Simulation summary

| formula | symmetry | case | functional | remark | result |
|---|---|---|---|---|---|
| tetragonal AgLaOSe | P4/nmm | +2% uniaxial deformation along [001], cell otherwise fixed | DFT-PBEsol | without LO-TO splitting | top optical phonon 426 cm-1 |
| cubic MgCaRb₂F₆ | Fm-3m | P = 4.5 GPa | HISS | - | volume 14.4 Å³/atom |
| tetragonal In₂S₂Te | I4₁md | - | DFT (LDA) | - | mean electron mass 0.20 m_e |
| rhombohedral Zn₄HgSe₂Te₃ | R3m | uniaxial strain ε = -1.2% along [11-20] | DFT-PBEsol | without LO-TO splitting | top optical phonon 216 cm-1 |